At the DFT-r2SCAN level, RbTcCl6 in R-3m, rhombohedral shows a spin wave stiffness of 424 meV Å² and an exchange stiffness of 1.6 pJ/m.

At the DFT-r2SCAN level, CsRb2Cu2Cl6 in C2/m shows a spin wave stiffness of 35 meV Å² and an exchange stiffness of 0.04 pJ/m.

At the DFT-r2SCAN level, TiCrP in P-62m, hexagonal shows a spin wave stiffness of 755 meV Å² and an exchange stiffness of 2.3 pJ/m.

At the DFT-r2SCAN level, V2MoRh in Cmcm, orthorhombic shows a spin wave stiffness of 877 meV Å² and an exchange stiffness of 6.1 pJ/m.

According to DFT-r2SCAN, K3CdCr2Cl9 in P-3m1, trigonal has a spin wave stiffness of 292 meV Å² and an exchange stiffness of 2.5 pJ/m.

At the DFT-r2SCAN level, TiVS4 in C2/m, monoclinic shows a spin wave stiffness of 673 meV Å² and an exchange stiffness of 2.5 pJ/m.

At the DFT-r2SCAN level, Sr2CaTaO6 in C2/m, monoclinic shows a spin wave stiffness of 676 meV Å² and an exchange stiffness of 1.9 pJ/m.

At the DFT-r2SCAN level, Mg2Co12P7 in P-6, hexagonal shows a spin wave stiffness of 430 meV Å² and an exchange stiffness of 3.0 pJ/m.

At the DFT-r2SCAN level, Sc2ZrAl5 in I4/mmm, tetragonal shows a spin wave stiffness of 688 meV Å² and an exchange stiffness of 1.2 pJ/m.

At the DFT-r2SCAN level, TiNiP in P-62m shows a spin wave stiffness of 408 meV Å² and an exchange stiffness of 2.0 pJ/m.

At the DFT-r2SCAN level, V2MoMn in Fm-3m, cubic shows a spin wave stiffness of 7340 meV Å² and an exchange stiffness of 26 pJ/m.

At the DFT-r2SCAN level, TaV6Ru5 in Immm, orthorhombic shows a spin wave stiffness of 1280 meV Å² and an exchange stiffness of 6.2 pJ/m.

At the DFT-r2SCAN level, CaRuO3 in R-3c, rhombohedral shows a spin wave stiffness of 376 meV Å² and an exchange stiffness of 5.3 pJ/m.

According to DFT-r2SCAN, Y2Ga in Pnma, orthorhombic has a spin wave stiffness of 1010 meV Å² and an exchange stiffness of 5.2 pJ/m.

According to DFT-r2SCAN, Cs3AgMn2Br9 in P-3m1 has a spin wave stiffness of 386 meV Å² and an exchange stiffness of 3.0 pJ/m.

According to DFT-r2SCAN, Cs6NbF12 in R-3, rhombohedral has a spin wave stiffness of 248 meV Å² and an exchange stiffness of 0.18 pJ/m.

At the DFT-r2SCAN level, LiPb2MnO6 in R3, rhombohedral shows a spin wave stiffness of 336 meV Å² and an exchange stiffness of 2.5 pJ/m.

At the DFT-r2SCAN level, CsCoFe2Cl8 in P-1, triclinic shows a spin wave stiffness of 83 meV Å² and an exchange stiffness of 0.61 pJ/m.

At the DFT-r2SCAN level, SrSc(PO4)2 in C2/m, monoclinic shows a spin wave stiffness of 337 meV Å² and an exchange stiffness of 0.81 pJ/m.

According to DFT-r2SCAN, FrIrCl6 in R-3m, rhombohedral has a spin wave stiffness of 341 meV Å² and an exchange stiffness of 1.2 pJ/m.

According to DFT-r2SCAN, Cs2LiNiCl6 in P-3m1, trigonal has a spin wave stiffness of 180 meV Å² and an exchange stiffness of 0.28 pJ/m.

At the DFT-r2SCAN level, Y2Co3Al in R-3m, rhombohedral shows a spin wave stiffness of 648 meV Å² and an exchange stiffness of 10 pJ/m.

At the DFT-r2SCAN level, SrCaFeSnO6 in F-43m, cubic shows a spin wave stiffness of 264 meV Å² and an exchange stiffness of 3.5 pJ/m.

According to DFT-r2SCAN, Ag4MnCl6F in F-43m, cubic has a spin wave stiffness of 328 meV Å² and an exchange stiffness of 1.7 pJ/m.